gas-phase reaction In(NEt2)3 + H2S → In(NEt2)2(SH) + HNEt2 / r2SCAN-D4//ωB97M-V (remark: not checked against measurements; the reactants first form a complex; the barrier from the reactants' complex may be much higher) / HTS − ΣH(separated reactants) at 298 K, one step: -41.0 kJ/mol